Computed values

ωB97X-D3(BJ) gives the gas-phase adduct of HfCl₄ with PH₃ preceding protonolysis to Hf(PH₂)Cl₃ and HCl (calculated as a singlet) a Hf-Cl distance (bond that the reaction breaks) of 2.35 Å, a Hf-Cl Mayer bond order (bond that the reaction breaks) of 1.07, a H-P distance (bond that the reaction breaks) of 1.41 Å, a H-P Mayer bond order (bond that the reaction breaks) of 0.96, a Hf-P distance (bond that the reaction forms) of 2.79 Å and a Hf-P Mayer bond order (bond that the reaction forms) of 0.45.